According to r²SCAN+U, monoclinic lead hafnium titanium oxide (Pb5HfTi4O15) in Cm (remark: the crystal is unstable) has a ΔE for O2 release of 4.91 eV per molecule.

According to DFT-r2SCAN, spinel LiTi2O4 in Fd-3m (species: O2) has a ΔE for O2 release of 9.23 eV per molecule and a first-step weight loss due to O2 release of 9.6 %.

According to DFT-r2SCAN, rhombohedral ordered Mg0.5Hg0.5O in R-3m has a ΔE for O2 release of 1.63 eV per molecule and a first-step weight loss due to O2 release of 6.2 %.

At the DFT-r2SCAN level, monoclinic Cd2TeO5 in C2/c (remark: the crystal is unstable) shows a ΔE for O2 release of 1.25 eV per molecule.

According to DFT-r2SCAN, orthorhombic manganese iridium oxide (MnIrO4) in Cmmm (remark: the crystal is unstable) has a ΔE for O2 release of 2.64 eV per molecule.

According to DFT-r2SCAN, orthorhombic calcium rhodium oxide (CaRhO3) in Cmcm has a ΔE for O2 release of 2.27 eV per molecule and a first-step weight loss due to O2 release of 4.2 %.

According to r²SCAN+U, triclinic Nd4V5Si4O22 in P-1 has a ΔE for O2 release of 5.83 eV per molecule and a first-step weight loss due to O2 release of 0.6 %.

At the DFT-r2SCAN level, CuB2O4 in I-42d shows a ΔE for O2 release of 3.85 eV per molecule and a first-step weight loss due to O2 release of 10.7 %.

At the DFT-r2SCAN level, BaAg2Hg2O4 in P4/nbm shows a ΔE for O2 release of 1.27 eV per molecule and a first-step weight loss due to O2 release of 2.0 %.

At the r²SCAN+U level, triclinic bismuth titanium niobium oxide (BiTiNbO6) in P1 (remark: the crystal is unstable) shows a ΔE for O2 release of 5.10 eV per molecule.

At the DFT-r2SCAN level, CuAsO4 in C2/c (remark: the crystal is unstable) shows a ΔE for O2 release of -1.33 eV per molecule.

At the r²SCAN+U level, Pb4Ti3TeO13 in R3m shows a ΔE for O2 release of 3.47 eV per molecule and a first-step weight loss due to O2 release of 1.3 %.